crystal  space group  system  theory  remark  ΔEf [eV]
IrO6W  P4/mmm  neutral W_Ir center, 32-atom cell, from the pure elements  DFT-PBEsol  -  -6.48
Bi4Se3Te3  Cm  neutral Se vacancy (site 1 of 3), 30-atom cell, from the pure elements  DFT (LDA)  doubtful: it includes the strain energy of another functional's geometry  2.23
dhcp aluminum  -  neutral V_Al center (site 2 of 2), 48-atom cell, from the pure elements  PBEsol+D3(BJ)  doubtful: it includes the strain energy of another functional's geometry  1.00
rock-salt LaAs  Fm-3m  neutral La vacancy, 54-atom cell, As-rich  MACE-MPA-0 (machine-learned potential)  -  2.78
Ag3Zn  Cmmm  neutral N_i center, 32-atom cell, Zn-rich  SevenNet-l3i5 (machine-learned potential)  -  1.98
ordered W0.5Mo0.5  Cmme  neutral H_i center, 36-atom cell, Mo-rich  DFT-PBEsol  -  0.47
K2S6Sb2Zr  P-3  neutral Sb_i center, 33-atom cell, from the pure elements  DFT-PBE  doubtful: it includes the strain energy of another functional's geometry  2.54
InAl5N6  Cm  neutral Al vacancy (site 1 of 5), 36-atom cell, from the pure elements  BLYP  doubtful: it includes the strain energy of another functional's geometry  8.95
Na2AuSn  F-43m  neutral O interstitial, 32-atom cell, from the pure elements  SevenNet-0 (machine-learned potential)  -  -1.68
InGaAl2Se6  R3  neutral Li interstitial, 30-atom cell, from the pure elements  rev-vdW-DF2  doubtful: it includes the strain energy of another functional's geometry  -0.97
ordered Hf0.2Ti0.8N  C2/m  neutral V_N center (next to 6 Ti), 30-atom cell, from the pure elements  DFT-PBE  -  2.70
AlAsGaSb  Pm  neutral Al_As center (site 2 of 2), 32-atom cell, from the pure elements  MACE-MPA-0 (machine-learned potential)  -  1.73